r²SCAN run on Zr₃Mn₂Si₃ (Cmcm) finished: ⟨V_Bader⟩(Zr) = 15.3 Å3, ⟨V_Bader⟩(Mn) = 13.7 Å3, ⟨V_Bader⟩(Si) = 20.0 Å3
r2SCAN+U run on Li₅Ni₃Co₂O₁₀ (P1̄) finished: ⟨V_Bader⟩(Li) = 2.8 Å3, ⟨V_Bader⟩(Ni) = 8.0 Å3, ⟨V_Bader⟩(Co) = 6.6 Å3, ⟨V_Bader⟩(O) = 11.5 Å3
r2SCAN+rVV10 run on CsNaZnTe₂ (C2/c) finished: ⟨V_Bader⟩(Cs) = 43.5 Å3, ⟨V_Bader⟩(Na) = 10.5 Å3, ⟨V_Bader⟩(Zn) = 17.4 Å3, ⟨V_Bader⟩(Te) = 54.0 Å3
r²SCAN run on Sc₂IrGe₃ (Cm) finished: ⟨V_Bader⟩(Sc) = 11.5 Å3, ⟨V_Bader⟩(Ir) = 24.5 Å3, ⟨V_Bader⟩(Ge) = 19.6 Å3